Calculated properties

[transition-state theory with Eckart tunneling on ωB97M-V//ωB97X-D3(BJ)] Sn(CH3)4 + PH3 → Sn(CH3)3(PH2) + CH4 (gas-phase protonolysis) (remark: this method missed its lab check on rates): log10 of the rate constant in cm³ molecule⁻¹ s⁻¹ (100 °C, high-pressure limit) = -45.1, log10 of the rate constant in cm³ molecule⁻¹ s⁻¹ (200 °C, high-pressure limit) = -38.4, log10 of the rate constant in cm³ molecule⁻¹ s⁻¹ (300 °C, high-pressure limit) = -33.9, log10 of the rate constant in cm³ molecule⁻¹ s⁻¹ (400 °C, high-pressure limit) = -30.7
[HISS] oxygen vacancy near the HfO2/GaAs(110) interface, 0.8 Å into the amorphous HfO2 from interface 1, the upper (110) face of GaAs against HfO2, at a site bonded to 1 Ga + 2 Hf, Fermi level at the VBM of GaAs, against O2 molecules (remark: one site in one model; a lower structure may be missing; not checked against measurements): formation energy (charge +2) = 5.53 eV